First-principles data

According to HSE06 on r2SCAN geometries, a Zn atom (bonded to 4 O; 3.86 Å from the defect) at interstitial H (charge +1; as a hydroxyl; nearest metals In at 2.4 Å, In at 2.6 Å, Ga at 2.9 Å, In at 3.0 Å and Ga at 3.1 Å) in InGaZnO4 in the amorphous phase (remark: such values missed their lab check; a learned potential made the glass) has a ⁶⁷Zn quadrupole coupling constant (C_Q) of 16.7 MHz.
At the r2SCAN level, a Zn atom (bonded to 5 O; 3.87 Å from the defect) at an O vacancy (charge 0; the missing O was bonded to 2 In and 2 Zn; nearest metals In at 2.0 Å, In at 2.2 Å, Zn at 2.6 Å, Zn at 3.1 Å and In at 3.7 Å) in amorphous multicomponent oxide with In, Ga and Zn cations in a mole ratio of 2:1:2 (remark: such values missed their lab check; a learned potential made the glass; it may ionize in a larger cell) shows a ⁶⁷Zn quadrupole coupling constant (C_Q) of 21.1 MHz and an EFG asymmetry parameter η of 0.79.